Within r2SCAN, an O atom (bonded to 2 In and 2 Ga; 3.84 Å from the defect) at interstitial H (charge -1; as a hydroxyl; nearest metals Ga at 2.4 Å, Ga at 2.5 Å, Zn at 2.5 Å, Ga at 2.6 Å and In at 2.7 Å) in amorphous InGaZnO<sub>4</sub> cooled from the melt at 3 K/ps (remark: not checked against measurements; a learned potential made the glass; metals trap two of the electrons, and in HSE06 such forms are almost never as stable as charge +1; includes a lasting rearrangement of the glass; without the cell's charged background, about 0.2 eV higher per unit of positive charge; with the core hole its sign may differ) is found to have a ΔE<sub>B</sub>(O 1s, initial state) with respect to the pristine-film O average of 0.16 eV and an initial-state O 1s core-level binding energy shift relative to the same atom in the defect-free structure of -0.15 eV.